With r²SCAN, we obtain for MgHf4Zr5 (P4/mmm) a Hf 5d PDOS per atom integrated over occupied states of 3.0, an occupied Hf 5d band center relative to the Fermi level of -1.51 eV, a Zr 4d PDOS per atom integrated over occupied states of 3.2 and an occupied Zr 4d band center relative to the Fermi level of -1.41 eV.